Calculated properties

We ran r²SCAN on WCoB (Pnma) and found that its product of λ and the phonons' mean square energy is 169 meV² and its logarithmic mean energy of the phonons that couple in r2SCAN is 28.9 meV.
We ran r²SCAN on tetragonal Cr₃B₂ (P4/mbm, no. 127) and found that its bulk modulus is 245 GPa.
When hexagonal SrP (P-62m, no. 189) is calculated with HSE06+D3, the net moment is 0.00 μB per atom.
We ran r²SCAN on Ti3CAs (Cmcm) and found that its net moment is 0.00 μB per atom.
When the cubic Cu₃Ru₄O₁₂ (110) surface (Im-3, no. 204) is calculated with r²SCAN, the surface energy is 1.40 J/m².
We ran r²SCAN on BiMg2O4 (Fd-3m) and found that its volume is 12.3 Å³ per atom.
When tetragonal ordered Ta₀.₅Nb₀.₅O₂ (I4₁/a, no. 88) is calculated with HSE06 (remark: without LO-TO splitting), the top optical phonon is 827 cm⁻¹.
We ran r²SCAN on fcc Rh and found that its density is 12.45 g/cm³, its energy above competing phases is 1 meV/atom, its cohesive energy is 5.42 eV/atom and its states at Fermi level is 1.24 per eV per atom. Experiment gives it a density of 12.4 g/cm³ (fcc, 293 K) and a cohesive energy of 554 kJ/mol.
When ilmenite-type ZnGeO3 (R-3) is calculated with r2SCAN, of the electrons alone, at long wavelengths, the birefringence is 0.044 and the refractive index is 2.006.
We ran r2SCAN+rVV10 on monoclinic Ba₂VBr₆ (P2₁/c, no. 14) and found that its energy of formation is -2.12 eV per atom.
When the monoclinic CoPt₃Bi₈ (110) surface (P2/m, no. 10) (NM calculation) is calculated with r2SCAN+rVV10, the surface energy is 0.85 J/m².
When monoclinic Ti₆CN₃ (P2₁/m, no. 11) is calculated with r²SCAN, the density is 5.09 g/cm³, the energy above competing phases is 108 meV/atom, the cohesive energy is 6.40 eV/atom and the states at Fermi level is 0.40 per eV per atom.
We ran r²SCAN on cubic Hf₃NbC₄ (Pm-3m, no. 221) and found that its energy of formation is -0.98 eV per atom.
We ran r²SCAN on the hexagonal Ti₅CuSb₃ (10-10) surface (P6₃/mcm, no. 193) and found that its work function is 4.33 eV.
We ran r2SCAN+rVV10 on rhombohedral AuInTe₂ (R-3m, no. 166) and found that its density is 8.99 g/cm³, its energy above competing phases is 90 meV/atom, its cohesive energy is 3.06 eV/atom and its states at Fermi level is 0.53 per eV per atom.
We ran r2SCAN+rVV10 on CdIn2GeAs4 (I-42m) and found that its volume is 26.5 Å³ per atom.